According to GGA-PBEsol, a (0001) slab of LaBr3 (lanthanum bromide) (about 11 Å thick, with chlorine in place of the outermost bromine) has a VBM depth below vacuum of 6.25 eV.
At the r²SCAN level, the (11-20) face of RaSnF6 (radium tin fluoride) (R-3) (3.8 Å slab) shows a VBM depth below vacuum of 9.43 eV.
According to vdW-DF-cx, a two-dimensional (2D) nanosheet of GaS2 (gallium sulfide) (P-1) (thickness of 2 layers) has a VBM depth below vacuum of 4.85 eV.
At the HSE level, the (110) surface of Ca2Nb2O7 (C2/m) (5.5 Å film) shows a VBM depth below vacuum of 7.90 eV.
According to GGA-PBEsol, OSr2Te(010) (Cmcm) (14.6 Å slab) has a VBM depth below vacuum of 2.38 eV.
At the r²SCAN level, Cl4Cs2I2Te(101) (I4/mmm) (6.3 Å slab) shows a VBM depth below vacuum of 6.05 eV.
According to r²SCAN, the (010) face of BaO3 (barium oxide) (Aea2) (14.3 Å slab) has a VBM depth below vacuum of 4.65 eV.
According to GGA-PBEsol, GeSi3(100) (Pmmn) (d_slab = 9.7 Å, hydrogen termination) has a VBM depth below vacuum of 4.59 eV.
At the BLYP+D3(BJ) level, the (010) face of CsLiCdO2 (cesium lithium cadmium oxide) (P-1) (16.9 Å slab) shows a VBM depth below vacuum of 3.27 eV.
According to HSE06+D3(BJ), a two-dimensional (2D) nanosheet of ZrTi2SnSe8 (zirconium titanium tin selenide) (P2/m) (1L) has a VBM depth below vacuum of 6.05 eV.
According to HSE, a two-dimensional (2D) nanosheet of GeSe3Sn (P2_1/c) (1L) has a VBM depth below vacuum of 5.77 eV.
At the PBEsol+D3 level, Hg2MgSeTe2(010) (Cm) (9.0 Å slab) shows a VBM depth below vacuum of 5.39 eV.
According to HSE, the (11-20) face of CaMg5P4 (calcium magnesium phosphide) (P-3m1) (4.2 Å slab) has a VBM depth below vacuum of 4.89 eV.
According to r²SCAN+SOC, the (11-20) face of CsAuF6 (cesium gold fluoride) (R-3) (4.0 Å slab) has a VBM depth below vacuum of 8.82 eV.
At the GGA-PBEsol level, the (100) face of Hg3ZnTe4 (mercury zinc telluride) (I-42m) (6.4 Å slab) (remark: doubtful: the cells may differ in a second way, such as a distortion that only some of them made, so their differences needn't come from the stated change) shows a VBM depth below vacuum of 5.34 eV.
According to HSE, the (001) face of NaCuF3 (sodium copper fluoride) (Pnma) (5.4 Å slab) has a VBM depth below vacuum of 7.94 eV.
At the HSE level, ClF6K(11-20) (R-3) (3.7 Å slab) (remark: doubtful) shows a VBM depth below vacuum of 8.70 eV.
At the GGA-PBEsol level, a two-dimensional (2D) nanosheet of Cl4GaOTa (C2) (thickness of 2 layers) shows a VBM depth below vacuum of 7.00 eV.
According to GGA-PBEsol, the (110) surface of Ba2SrSeO6 (Fm-3m) (11.8 Å film) has a VBM depth below vacuum of 4.72 eV.
According to HSE, the (11-20) surface of AlBN2 (R3m) (4.3 Å film) has a VBM depth below vacuum of 5.55 eV.
According to r²SCAN, the (111) face of Ra2Sn intermetallic (Fm-3m) (14.7 Å slab) has a VBM depth below vacuum of 2.07 eV.
According to HSE, AlAsInSb(110) (Pmn2_1) (7.5 Å slab) has a VBM depth below vacuum of 5.37 eV.
At the HISS level, the (010) surface of Sc2Se3 (Fddd) (5.4 Å film) shows a VBM depth below vacuum of 6.38 eV.
According to vdW-DF3-opt2, a two-dimensional (2D) nanosheet of Re2SSe2Te (P-1) (1L) has a VBM depth below vacuum of 5.30 eV.
At the r²SCAN+D4+SOC level, Br2CsI(10-10) (R-3m) (11.1 Å slab) shows a VBM depth below vacuum of 5.85 eV.
According to HISS+SOC, CdPb2STe2(11-20) (P-3m1) (13.0 Å slab) (remark: doubtful: the cells may differ in a second way, such as a distortion that only some of them made, so their differences needn't come from the stated change) has a VBM depth below vacuum of 5.34 eV.
At the GGA-PBEsol level, the (11-20) face of RbPbTlBr6 (rubidium lead thallium bromide) (P312) (3.8 Å slab) shows a VBM depth below vacuum of 6.49 eV.
At the r²SCAN level, the (100) face of In2GaAlTe4 (indium gallium aluminum telluride) (I-42m) (16.6 Å slab) (remark: doubtful: the cells may differ in a second way, such as a distortion that only some of them made, so their differences needn't come from the stated change) shows a VBM depth below vacuum of 5.29 eV.
According to DFT-LDA, the (100) surface of monoclinic HfO2 (P21/c) (10.0 Å film) has a VBM depth below vacuum of 7.59 eV.
At the GGA-PBEsol level, alpha-quartz GeO2(10-11) (3.4 Å slab) shows a VBM depth below vacuum of 6.97 eV.
At the HSE06+D3 level, a sheet of FeC6Sn2N6 (P-3) (2 layers) (remark: doubtful: the cell isn't fully relaxed) shows a VBM depth below vacuum of 6.37 eV.
At the r²SCAN+rVV10 level, the (101) face of BaBe2N2 (barium beryllium nitride) (I4/mcm) (9.3 Å slab) shows a VBM depth below vacuum of 3.29 eV.